O4SnZn2 in #91, ion: H, by: interstitial, directions: 1 | a learned potential (on structures that it relaxed and DFT didn't) | lowest barrier to long-range interstitial H migration from a machine-learned interatomic potential 0.369 eV
cubic perovskite AlLaO3, ion: H, by: interstitial, directions: 1 | a learned potential (on structures that it relaxed and DFT didn't) | lowest barrier to long-range interstitial H migration from a machine-learned interatomic potential 0.303 eV
Ba2O9V3 in #4, ion: H, by: interstitial, directions: 1 | a learned potential (on structures that it relaxed and DFT didn't) | lowest barrier to long-range interstitial H migration from a machine-learned interatomic potential 0.159 eV
N4ScZr3 in #221, ion: H, by: interstitial, directions: 1 | a learned potential (on structures that it relaxed and DFT didn't) | lowest barrier to long-range interstitial H migration from a machine-learned interatomic potential 1.14 eV
AgAl2Tb in #63, ion: H, by: interstitial, directions: 1 | a learned potential (on structures that it relaxed and DFT didn't) | lowest barrier to long-range interstitial H migration from a machine-learned interatomic potential 0.63 eV